Computed values

| Crystal | Case | Functional | Remark | Result |
|---|---|---|---|---|
| amorphous In-Zn oxide (In:Zn = 1:3) | Zn atom (bonded to 4 O and 1 H; to 4 O without the defect; 1.78 Å from the defect) at an O vacancy holding one H (charge +1; as H on metal; the missing O was bonded to 1 In and 3 Zn; nearest metals Zn at 1.8 Å, Zn at 2.0 Å, In at 2.4 Å, Zn at 2.5 Å and Zn at 3.0 Å) | r2SCAN | such values missed their lab check; a learned potential made the glass | ⁶⁷Zn quadrupolar coupling constant C_Q -10.6 MHz; EFG asymmetry parameter η 0.60 |
| amorphous Ga-Zn oxide (Ga:Zn = 1:2) | Zn atom (bonded to 4 O; 3.67 Å from the defect) at an O vacancy (charge 0; the missing O was bonded to 4 Zn; nearest metals Zn at 1.4 Å, Zn at 1.4 Å, Zn at 1.7 Å, Zn at 3.1 Å and Zn at 3.4 Å) | HSE06 on r2SCAN geometries | such values missed their lab check; a learned potential made the glass | ⁶⁷Zn quadrupolar coupling constant C_Q 18.5 MHz |